GGA-PBEsol gives In$_2$NY$_6$ [Fm-3m, No. 225] a mean atomic volume of 24.5 A^3/atom.

r²SCAN predicts that Ni$_6$Pd [C2/m, No. 12] has a mean atomic volume of 11.3 A^3/atom.

GGA-PBEsol predicts that HgAl2Po4 [I-4] has a mean atomic volume of 34.4 A^3/atom.

r²SCAN predicts that TaTiIr10 [Pmmm] has a mean atomic volume of 14.6 A^3/atom.